DFT results

Calculations on Hf6Al2N (111) (Fm-3m, #225) (film thickness 10.0 Å) with r²SCAN+SOC yield a work function of 4.25 eV.
Calculations on the (0001) surface of Fe4CoAl2 (R-3m) (5.8 Å film) with LDA yield a calculated electronic band gap of 0.00 eV.
With r²SCAN+SOC, we obtain for a P dopant on a N site in Ca2PtAuN (P4/mmm, #123) (1 of 8 replaced) (remark: doubtful: it includes the strain energy of another functional's geometry) a substitutional energy of 0.81 eV.
Calculations on Ag2MnCr2S6 (010) (C2/m, #12) (film thickness 10.2 Å) with LDA yield a total magnetic moment per atom of 0.82 μB/atom.